Calculated properties

According to PBEsol, Si: the Si(001) surface with 1 As, 1 P, 1 Si and 2 H added, structure f8aaca has an energy from the start of -0.08 eV.